DFT-r2SCAN run on Sc2CS (space group R-3m) finished: lattice parameter a = 3.458 angstrom, lattice parameter c = 17.77 angstrom, crystallographic density Dx = 3.627 g/cc, nearest-neighbor distance averaged over all atoms = 2.419 angstrom, mean interatomic distance between scandium and its 6 nearest neighbouring atoms = 2.494 angstrom